Simulation summary

r²SCAN+rVV10 run on Cu2BeSiTe4 (101) (I-42m, tetragonal), terminated by half a layer of Be over Te, from the bulk band edges finished: ionization potential = 4.8 eV
r²SCAN+U run on BaMn2O3 (001) (Immm, orthorhombic), terminated by BaO over Mn, from the bulk band edges finished: ionization potential = 2.4 eV
hybrid DFT (HSE06) run on Mg5SeS4 (001) (I4/mmm, tetragonal), terminated by MgS over MgS, MgS and MgS, from the bulk band edges finished: ionization potential = 5.8 eV
r²SCAN+U run on Rb2Mn3O4 (010) (C2/c, monoclinic), terminated by 2 Rb (out of Rb2Mn2O2) over 2 O, Mn2O2 (out of Rb2Mn2O2) and Mn, from the bulk band edges (remark: The ionisation energy lies outside the usual range, so it may be wrong) finished: ionization potential = 1.4 eV
DFT (r2SCAN) run on chalcopyrite CuBSe2 (102), terminated by Se over Cu2B2Se2, from the bulk band edges finished: ionization potential = 5.0 eV
DFT (r2SCAN) run on Cu2Al2TeSe3 (20-1) (C2, monoclinic), terminated by Se over Al, from the bulk band edges finished: ionization potential = 5.3 eV
DFT (r2SCAN) run on Ba3InCl3F6 (11-20) (P6_3/m, hexagonal), terminated by Cl over BaCl and BaF2, from the bulk band edges finished: ionization potential = 6.9 eV
hybrid DFT (HSE06) run on rhombohedral K2Sn2O3 (01-15), terminated by half a layer of KO over Sn, from the bulk band edges finished: ionization potential = 3.5 eV
hybrid DFT (HSE06) run on In2AsP (101) (I-42d, tetragonal), terminated by half a layer of As over In, from the bulk band edges finished: ionization potential = 4.9 eV
hybrid DFT (HSE06) run on Ca3Mn2Si3O12 (110) (I4_1/a, tetragonal), terminated by half a layer of O over Mn4O4, from the bulk band edges finished: ionization potential = 6.7 eV
DFT (r2SCAN) run on Cu6SnWS8 (F-43m), (110) surface, ending in half a plane of Cu4S4 over Cu2SnWS4, from the bulk band edges finished: ionization potential = 5.1 eV
r²SCAN+rVV10 run on gamma-SeO2 (Pmc21), (010) surface, ending in half a plane of O over Se (out of SeO), O (out of SeO), O, half a plane of O and Se, from the bulk band edges finished: ionization potential = 8.2 eV